| crystal | system | functional | remark | energy gained by binding H, relative to interstitial H 1.8 Å into a-Si3N4, for EF at the GaN valence-band edge [eV] | H binding energy (positive if bound) relative to interstitial H 1.8 Å into amorphous Si3N4, Fermi level at mid-gap of GaN [eV] | binding energy of H relative to an interstitial H 1.8 Å into the amorphous Si3N4, EF at the conduction-band minimum of GaN (positive = bound) [eV] |
|---|---|---|---|---|---|---|
| N vacancy with added H near the interface of Si3N4 on the polar faces of GaN | 1.5 Å inside the a-Si3N4 layer, measured from interface 1 with the Ga-face (0001) of GaN | DFT-HSE06 | one site in one model; the defect moves or rebonds away from this site; the passivant doesn't stay bonded at the defect; not checked against measurements | -1.32 | -1.27 | 0.13 |